an O vacancy near the interface of amorphous Al2O3 on amorphous InGaZnO4, 2.0 Å into the amorphous Al2O3 from interface 2, total charge +1, reaction: H in the O vacancy → the vacancy + H on a nearby anion by HSE06 (remark: one path at one site in one model; an end point may not be fully relaxed; not checked against measurements) -> forward barrier 2.69 eV, reverse barrier 0.58 eV, reaction energy (final less initial state) 2.11 eV